Computed values

ZnInGeAs₃ [Cm], (010) slab by r²SCAN+rVV10 -> ionization potential 5.09 eV
CaRe₂O₈ [P3̄m1], (0001) slab by DFT (r2SCAN) -> ionization potential 9.24 eV
NaBa₂SrCaB₃N₆ [C2/m], (100) slab by DFT (r2SCAN) -> ionization potential 4.13 eV
Cs₂Te₂ [Pbam], (010) slab by r²SCAN+rVV10 -> ionization potential 2.91 eV
Sr₂Ca₃Si₂N₆ [C2/c], (111̄) slab by DFT (r2SCAN) -> ionization potential 2.33 eV
Li₆MgTe₄ [P4̄m2], (118) slab by DFT (r2SCAN) -> ionization potential 5.50 eV
Lu₂Cu₂O₅ [Pna2₁], (110) slab by r²SCAN+U+rVV10 -> ionization potential 4.72 eV
Na₄TeO₅ [P1̄], (111̄) slab by r²SCAN+rVV10 -> ionization potential 4.95 eV
BaSc2Te4 [P2/m], (111) surface by DFT (r2SCAN) -> ionization potential 4.78 eV
Bi₆IrO₁₂ [R3̄], (112̄0) slab by DFT (r2SCAN) -> ionization potential 4.60 eV
RbErS₂ [R3̄m], (101̄4) slab by DFT (r2SCAN) (remark: 4f levels left out) -> ionization potential 4.72 eV
Cs2NdScS4 [P2/c], (121) surface by r²SCAN+rVV10 (remark: 4f levels left out) -> ionization potential 4.43 eV
AlPoI [Pmn2₁], (010) slab by r²SCAN+rVV10 -> ionization potential 6.01 eV
CsNaBa2Hg2Se2S2F2 [C2/m], (010) surface by r²SCAN+rVV10 -> ionization potential 2.72 eV
Al₃O₃(PO₄) [P2₁/c], (100) slab by DFT (r2SCAN) -> ionization potential 6.81 eV
CuBe₃CoO₅ [P6₃mc], (112̄0) slab, nonmagnetic calculation by r²SCAN+U -> ionization potential 5.42 eV
Al₂TeS₂ [I4₁md], (110) slab by r²SCAN+rVV10 -> ionization potential 5.62 eV
Hf₃N₄ [C2/m], (201) slab by DFT (r2SCAN) -> ionization potential 5.56 eV
PdH2S4 [C2/m], (001) surface by r²SCAN+rVV10 -> ionization potential 4.96 eV
InBF4 [Pnma], (001) surface by DFT (r2SCAN) -> ionization potential 7.05 eV
ThSnTe3 [Pnma], (001) surface by r²SCAN+rVV10 -> ionization potential 5.50 eV
K₃Bi₂V₃O₁₂ [C2/c], (010) slab by DFT (r2SCAN) -> ionization potential 5.34 eV
HfOS [P4/nmm], (001) slab by DFT (r2SCAN) -> ionization potential 7.09 eV
Cd3BeTe4 [Pmn21], (210) surface by r²SCAN+rVV10 -> ionization potential 5.53 eV
Cs₂UO₄ [Pnma], (001) slab by r²SCAN+rVV10 -> ionization potential 2.73 eV
NaLaVO4 [P4/nmm], (001) surface by DFT (r2SCAN) -> ionization potential 2.82 eV
LaAlBr₆ [P4₁22], (112) slab by DFT (r2SCAN) -> ionization potential 7.32 eV
La₃NTe₃ [Pnma], (010) slab by r²SCAN+rVV10 -> ionization potential 4.88 eV
TeO₂ [P2₁/c], (010) slab by DFT (r2SCAN) -> ionization potential 5.97 eV
Na₃SbO [P1̄], (001) slab by DFT (r2SCAN) -> ionization potential 2.50 eV
Sn₇GeO₁₆ [Immm], (100) slab by DFT (r2SCAN) -> ionization potential 7.75 eV
Ba₂HfTaO₆ [P6₃/mmc], (112̄0) slab by DFT (r2SCAN) -> ionization potential 2.41 eV